HISS run on (V_N + 2H) defect near the interface of Al2SiO5 with the GaN(0001) substrate, 1.5 Å from the Al2SiO5/Ga-face GaN(0001) interface (interface 1), on the GaN side (remark: one site in one model; a metastable level in HSE06; the defect moves or rebonds away from this site; includes a wider rearrangement of the stack; the same calculation in HSE06 missed its lab check) finished: transition level above valence band of GaN (+3/+2) = 3.13 eV
TASK run on an O vacancy with added H near the interface of SiO2 on the polar faces of GaN, 1.4 Å into the amorphous SiO2 from interface 2, the N face, (000-1), of GaN against SiO2 (remark: one site in one model; a metastable level in HSE06; the passivant doesn't stay bonded at the defect; a nearby site is lower; a lower state of another sort isn't counted; includes a wider rearrangement of the stack; the same calculation in HSE06 missed its lab check) finished: transition level above valence band of GaN (+3/+2) = 2.11 eV